* Mn2Pt10AsP in I4/mmm, spins ferromagnetic: TPSS total magnetic moment per atom 0.65 Bohr magnetons per atom
* Mg₂Y₃ in #123, under an applied pressure of 1.5 GPa: r²SCAN R(589 nm) 53.60 %, n(589 nm) 2.832, optical extinction coefficient at a wavelength of 589 nm 3.119, optical extinction coefficient at a wavelength of 193 nm 1.783
* LaPt2P in Cmmm: MACE-MPA-0 (machine-learned potential) E_form -1.10 eV atom⁻¹
* Fr₂KI₃ in #164, P3̄m1 ordered phase, 17% dissimilar pairs: r²SCAN energy measured from that of the P3̄m1 ordering with an unlike-pair fraction of 33% -0.019 meV atom⁻¹
* Ga2SiO5 in Pnma, at 3 GPa: r²SCAN lattice parameter along the a axis 7.812 Å, b-axis lattice constant 5.926 Å, lattice constant c 7.665 Å, ρ 4.634 g/cm³, mean NN distance 1.701 Å, shortest Si–neighbor distance in the first coordination shell 1.580 Å
* Ba₂C₃ in #58: LDA (remark: doubtful: it includes the strain energy of another functional's geometry) E_form 0.04 eV atom⁻¹
* HgGaAlSe₃Te in #1: MS0 E_form -0.58 eV atom⁻¹
* Zr₂OF₅ in #139: BEEF-vdW atomic volume 18.6 A^3/atom